1. CaY2AgAu2Al3 (Amm2): r2SCAN unscreened free-carrier plasma energy ħω_p 4.10 eV, minimum principal-axis bare plasma energy ħω_p,min 3.70 eV, first (lowest) plasmon energy 13.11 eV, localised surface plasmon Q factor (−ε_1/ε_2) for 633 nm light 0.21, solar absorptance α_s (opaque) 40 %, visible light transmission (VLT) through a 10 nm film 27 %
2. RaMg2Se3 (Immm, #71): r²SCAN+rVV10 E_hull 18 meV per atom, crystal binding energy relative to isolated atoms 3.96 eV/atom, calculated density 5.26 g/cm3, heat of formation with spin-orbit effects included -1.723 eV/atom
3. Ca6Ag2Zn (Fmmm, #69): r2SCAN formation enthalpy -0.18 eV/atom
4. NaPH2Se2 (C2/m, #12): r²SCAN+rVV10 E_hull 6 meV per atom, crystal binding energy relative to isolated atoms 2.89 eV/atom, calculated density 2.99 g/cm3
5. AgI2 (P-1, #2): r²SCAN+rVV10 ⟨V_Bader⟩(Ag) 22.6 Å3, ⟨V_Bader⟩(I) 41.6 Å3
6. V3Fe (P4/mmm, #123): r2SCAN V 3d projected DOS at the Fermi level (states/eV per V atom) 0.65, Fe 3d projected DOS at the Fermi level (states/eV per Fe atom) 0.37
7. HfTi2Pd4Sb4 (I-42m, #121): r2SCAN ab-plane effective electron mass 2.6 m₀, electron effective mass along [001] 0.86 m₀
8. Ca3Pd2Ag3 (P-62m, #189): r2SCAN small-sphere absorption in water over the 400–700 nm range 33 μm²/μm³, small-sphere absorption in water over the 700–1350 nm range 7.2 μm²/μm³
9. Fe3Co5 (I4mm, #107): r2SCAN small-sphere absorption in water over the 400–700 nm range 15 μm²/μm³, small-sphere absorption in water over the 700–1350 nm range 5.5 μm²/μm³
10. FeTi4(PO4)6 (C2, #5): r²SCAN+U absolute difference between majority- and minority-spin VBM energies 0.77 eV, spin splitting between the conduction band edges 0.01 eV
11. KTl2NbO4 (Pmn21, #31): r²SCAN+rVV10 electron occupation of the 4d subshell per niobium atom 2.7, barycentre of the filled part of the Nb 4d band referenced to the valence band edge E_v -3.52 eV, electron occupation of the 2p subshell per oxygen atom 4.9, barycentre of the filled part of the O 2p band referenced to the valence band edge E_v -2.48 eV
12. Co2FeGa (P4/mmm, #123): r2SCAN rigidity modulus 104 GPa, modulus of elasticity in tension 264 GPa, Poisson's ratio (μ) 0.26, calculated density 8.68 g/cm3, B 185 GPa, elastic anisotropy (universal index) 0.51